First-principles data

Co₂Pd₂Ni₅ (C2/m) | PBEsol (remark: without LO-TO splitting) | highest phonon wavenumber at q = 0 (without LO–TO splitting): 269 cm⁻¹
Cu₄Zn₅ (I4/mmm) | AM05 (remark: without LO-TO splitting) | highest phonon wavenumber at q = 0 (without LO–TO splitting): 252 cm⁻¹
Pd₄Te (P4̄2₁c) | MACE-MPA-0 (machine-learned potential) (remark: without LO-TO splitting) | highest phonon wavenumber at q = 0 (without LO–TO splitting): 200 cm⁻¹
TlHBr₂ (I4/mcm) | PBEsol (remark: without LO-TO splitting) | highest phonon wavenumber at q = 0 (without LO–TO splitting): 938 cm⁻¹
Cd₅S₃SeTe (Imm2) | PBEsol (remark: without LO-TO splitting) | highest phonon wavenumber at q = 0 (without LO–TO splitting): 269 cm⁻¹
ScHf₂Zr₃N₆ (C2/m) | PBEsol (remark: without LO-TO splitting) | highest phonon wavenumber at q = 0 (without LO–TO splitting): 539 cm⁻¹
MgPb₄S₂Se₃ (R3m) | PET-OMat-S (machine-learned potential) (remark: without LO-TO splitting) | highest phonon wavenumber at q = 0 (without LO–TO splitting): 253 cm⁻¹
Ta₅Mo₄ (I4/mmm) | EAM (force field) (remark: without LO-TO splitting) | highest phonon wavenumber at q = 0 (without LO–TO splitting): 220 cm⁻¹
BaRhPt2Ga4 (R-3m) | MACE-MPA-0 (machine-learned potential) (remark: without LO-TO splitting) | highest phonon wavenumber at q = 0 (without LO–TO splitting): 174 cm⁻¹
Sc₆GeSe₂S₃ (C2/m) | PBEsol (remark: without LO-TO splitting) | highest phonon wavenumber at q = 0 (without LO–TO splitting): 325 cm⁻¹
Cr₂WMoN₄ (P6̄m2) | PBEsol (remark: without LO-TO splitting) | highest phonon wavenumber at q = 0 (without LO–TO splitting): 631 cm⁻¹
Ba₂AgCu (P2₁/m) | PET-OMAD-S (machine-learned potential) (remark: without LO-TO splitting) | highest phonon wavenumber at q = 0 (without LO–TO splitting): 122 cm⁻¹